Within r2SCAN meta-GGA, MgCdSSe (11-20) in P3m1 (12.5-Å-thick slab) is found to have an average distance from each atom to its closest neighbor of 2.485 Å, a film thickness (nucleus to nucleus) of 11.24 Å and a shortest interatomic contact of 2.370 Å.

Within GGA-PBEsol, AlFe2Co3 in P-3m1 is found to have a formation energy of -0.24 eV/atom.

Within HSE06@PBE, xenotime-type lutetium(III) phosphate (110) (9.6-Å-thick slab) is found to have a theoretical E_gap of 6.53 eV. In the lab, bulk LuPO4 (I41/amd) shows a band gap of 8.27 eV (approximate).

Within GGA-PBEsol, MnCoBi2Sb2 in Pm (remark: doubtful: it includes the strain energy of another functional's geometry) is found to have a ΔH_mix relative to MnCoSb4 (P2/m) and MnCoBi4 (P2/m) of 4.154 meV per atom.

Within GGA-PBEsol, LiSrAl2InP4 in P-42m is found to have a me* of 0.13 m_e.

A neutral Al vacancy (site 1 of 3) in TiAl3O6 in R3 (40-atom cell, from the pure elements) was studied in GGA-PBE (remark: doubtful: it includes the strain energy of another functional's geometry), where its ΔEf equals 0.59 eV.

Ag2TaSbO6 in R-3 was studied in GGA-PBE, where its a equals 5.557 Å, its cell length c equals 13.84 Å, its ρ equals 8.271 g/cm^3, its average distance from each atom to its closest neighbor equals 2.089 Å and its Ag–neighbour distance averaged over the 3 closest atoms equals 2.408 Å.

Within HSE06@PBE, a two-dimensional structure of WMoTe4 in Cm (4 layers thick) (remark: doubtful) is found to have a conduction band minimum below the vacuum level of 3.55 eV.

Within revPBE, AuSn2 in Fm-3m is found to have a theoretical E_gap of 0.00 eV. Measurements on AuSn2 (Pbca) find a band gap of 0 eV (a metal, no gap).

The (111) face of awaruite (Ni3Fe) (8.2-Å-thick slab) was studied in revPBE, where its net magnetic moment μ equals 1.22 μB per atom.

Within rSCAN, Hf2ZrC3 in P2/m is found to have a density of states N(E) averaged over approximately EF ± 0.4 eV of 0.125 states/eV per atom.

Within GGA-PBEsol, α-elemental iron (111) (7.2-Å-thick slab) (remark: doubtful) is found to have a density of states N(E) averaged over approximately EF ± 0.2 eV of 1.286 states/eV per atom.

Within HSE06@PBE, AgTaO3 in R-3c is found to have a theoretical largest gap near EF of 3.836 eV and a theoretical E_LUMO − E_HOMO of 3.836 eV.

Within RPBE, the (100) surface of Mn2Sb in P4/nmm (9.7 Å film) (remark: not the ground state) is found to have a net magnetic moment μ of 1.68 μB per atom.

A two-dimensional structure of germanous oxide in P4/nmm (5 layers thick) was studied in r2SCAN+rVV10, where its energy of cleavage equals 0.66 J/m².

Within r2SCAN meta-GGA, VWMo2Si8 in I-4m2 is found to have a density of states N(E) averaged over approximately EF ± 0.4 eV of 0.244 states/eV per atom.

Mg5S3Se2 (11-20) in R3m (6.2-Å-thick slab) was studied in GGA-PBE, where its conduction band minimum below the vacuum level equals 3.15 eV.

Within PET-OMat-S (machine-learned potential), a two-dimensional structure of aluminum trifluoride is found to have a maximum zone-centre phonon frequency ω_max of the modelled cell of 689.9 cm^-1.

B2NP in R3m was studied in PET-MAD-S 1.6 (machine-learned potential), where its B0 equals 224 GPa.

Ba2TiSnO6 in P4/mmm was studied in GGA-PBEsol, where its atomic volume equals 13.3 Å³ per atom.

A neutral Mn-on-Li antisite in Li2MgMn3O8 in R-3m (28-atom cell, from the pure elements) was studied in GGA-PBE, where its ΔEf equals 1.57 eV.

Within r2SCAN meta-GGA, Ti2MoWC2N2 in Pm is found to have a net magnetic moment μ of 0.24 μB per atom.

Within GGA-PBE, Hf2Ti5N7 in P-1 is found to have a density of states N(E) averaged over approximately EF ± 0.4 eV of 0.379 states/eV per atom.

half-Heusler TaFeSb (110) in F-43m (4.2-Å-thick slab) was studied in PET-OMat-S (machine-learned potential), where its surface energy equals 1.77 J/m².

AlPS4 in I-4 was studied in DFT-LDA, where its theoretical lowest direct bandgap equals 2.420 eV.

Within HSE06@PBE, the (11-20) surface of InAl2P3 in P3m1 (8.0 Å film) is found to have a conduction band minimum below the vacuum level of 3.89 eV.

Within r2SCAN meta-GGA, the point defect Ge_Ga in a sheet of InGaTe2 (x_Ge = 25%) (remark: doubtful) is found to have a vacuum work function of 4.31 eV.

Within r2SCAN+rVV10, LiAg in P4/mmm (remark: doubtful) is found to have a density of states N(E) averaged over approximately EF ± 0.4 eV of 0.252 states/eV per atom.

BiGaO3 in R32 was studied in HSE03, where its theoretical E_gap equals 2.25 eV.

Co3Cu3Al2 (10-10) in R-3m (4.7-Å-thick slab) was studied in GGA-PBEsol, where its average distance from each atom to its closest neighbor equals 2.383 Å, its film thickness (nucleus to nucleus) equals 3.864 Å and its shortest interatomic contact equals 2.235 Å.

rock salt aluminum monophosphide was studied in GFN1-xTB (tight binding), where its Voigt–Reuss–Hill shear modulus equals 40.71 GPa, its polycrystalline Young's modulus (Hill) equals 105.8 GPa, its elastic modulus C11 equals 167.0 GPa, its elastic modulus C12 equals 48.74 GPa, its elastic modulus C44 equals 31.58 GPa and its ν (Hill average) equals 0.300.

Within GGA-PBE, the point defect Al_Ge in GeSi3 in P3m1 (-1.5% (0001) epitaxial strain, dopant fraction 1/9) is found to have an a of 3.844 Å, a cell length c of 6.511 Å, an average distance from the dopant site to its 4 nearest neighbors of 2.420 Å and a change in average atomic volume of 0.509 %.